First-principles data

- a bilayer of α-In2Se3-type In2Te3 (fourfold side up) on α-In2Se3-type In2Te3 (fourfold side down) in AbBcA BaCcB stacking, sites lettered from the bottom, anions in capitals: HSE06 on r²SCAN+rVV10 geometries (remark: not checked against measurements; a layer's own planes slip at some shifts, so it may keep its form only by symmetry) site-averaged interlayer electrostatic potential difference φ_upper − φ_lower 45.3 mV
- parallel bilayer GaS with AbbA BccB stacking, under a normal load of 2 GPa, stacking sequence read from the bottom, uppercase = anion: rev-vdW-DF2 with spin-orbit coupling (remark: not checked against measurements) site-averaged interlayer electrostatic potential difference φ_upper − φ_lower -28.8 mV
- rhombohedrally stacked bilayer MoSi2N4 (AbBcBbA–BcCaCcB), under a normal load of 4 GPa, stacking sequence read from the bottom, uppercase = anion: rev-vdW-DF2 with spin-orbit coupling (remark: not checked against measurements) site-averaged interlayer electrostatic potential difference φ_upper − φ_lower 248.8 mV